Calculated properties

In experiments on In0.5Al0.5N (alloy, wurtzite, P63mc), the optical gap is 2.56 eV (film, sputtered on sapphire, degenerate n-type 10^20-10^21 cm-3, Burstein-Moss shifted).
Task: estimate the PBEsol result for ordered In₀.₅Al₀.₅N (P3m1) ((0001) biaxial strain, ε = +1.5%).
Answer: computed band gap 0.71 eV

Task: estimate the HSEsol result for YSc₃Al₂N₆ (C2) ((001) biaxial strain, ε = +1%) (remark: doubtful: the step to a band edge, which was taken from another method's bands, may not hold here).
Answer: computed band gap 1.56 eV

Task: estimate the rev-vdW-DF2 result for AuCuSnBi (P3m1).
Answer: computed band gap 0.00 eV

Task: estimate the LAK result for Ru9Rh (P-6m2).
Answer: computed band gap 0.00 eV

Q: What does HSE06@PBE give for ordered Mg₀.₇₅Zn₀.₂₅O (P4/mmm)?
A: The computed band gap is 4.31 eV.

Task: estimate the HSE06 result for lead titanium oxide (Pm3̄m) (using the PbSnO₃ cell parameters).
Answer: computed band gap 2.66 eV

Q: What does PBE give for CoAgP₄ (P2₁/c)?
A: The computed band gap is 0.00 eV.

Q: What does GFN1-xTB (tight binding) give for Si₃Ge₂C₃ (Cmm2) (under biaxial strain of +1.5% in the (001) plane, other dimensions fixed)?
A: The computed band gap is 0.39 eV.

Q: What does HSE06@PBE give for ordered Sn₀.₅Si₀.₅O₂ (Pc) ([010] axis strained uniaxially by +1%)?
A: The computed band gap is 4.95 eV.

Q: What does PBE give for ZnFe₂HfO₆ (R3) ([0001]–[112̄0] shear strain: +1.5%)?
A: The computed band gap is 0.82 eV.

Q: What does r2SCAN give for Nb3WO8 (C2/m) (-2.25% biaxial strain in the (001) plane)?
A: The computed band gap is 0.00 eV.

Measurements on BaF2 (Fm-3m) find a band gap of 10.6 eV.
Task: estimate the r2SCAN result for cubic barium fluoride.
Answer: computed band gap 7.34 eV

Task: estimate the PBEsol result for LaCoSb3 (C2/m).
Answer: computed band gap 0.00 eV

Task: estimate the PBEsol+D3(BJ) result for Mg₃CTe (Pm3̄m) ((001) biaxial strain, ε = -1.6%).
Answer: computed band gap 0.55 eV

Task: estimate the LDA result for BaSr₂Zr₃O₉ (P3̄m1) (using the BaSr₂Ti₃O₉ cell parameters).
Answer: computed band gap 3.41 eV

Q: What does r2SCAN+rVV10 give for W2Mo2SeTe7 (Pm) (+6.75% shear strain between [010] and [001])?
A: The computed band gap is 0.00 eV.